Calculated properties

With LAK, we obtain for monoclinic ZnP₄ (P2₁/c, no. 14) a formation energy of -0.2 eV per atom.
With r²SCAN+rVV10, we obtain for IrTaNbO7 (P21/c) a formation energy of -2.4 eV per atom.
Calculations on HfVO3 (R3c) with r²SCAN+U yield a formation energy of -3.2 eV per atom.
With DFT-r2SCAN, we obtain for WSiC2 (P63/mmc) a formation energy of 0.2 eV per atom.
With DFT-r2SCAN, we obtain for Gd2IrO5 (Immm) a formation energy of -2.5 eV per atom.
With DFT-r2SCAN, we obtain for monoclinic NbO₂F (Cc, no. 9) a formation energy of -3.1 eV per atom.
With r²SCAN+U, we obtain for monoclinic CuMgFeO₃ (C2/m, no. 12) a formation energy of -1.9 eV per atom.
Calculations on orthorhombic Al₂RhO₅ (Cmcm, no. 63) with DFT-r2SCAN yield a formation energy of -2.3 eV per atom.
Calculations on trigonal ZnNiFeGaO₅ (P3m1, no. 156) with r²SCAN+U yield a formation energy of -1.6 eV per atom.
Calculations on Pr2MnCoC2 (P42/mcm) with DFT-r2SCAN yield a formation energy of -0.2 eV per atom.
Calculations on orthorhombic SbC₂N₂F₅ (Cmcm, no. 63) with r²SCAN+rVV10 yield a formation energy of -1.2 eV per atom.
Calculations on rhombohedral Mn₆O₆TeF₆ (R3̄, no. 148) with DFT-r2SCAN yield a formation energy of -2.2 eV per atom.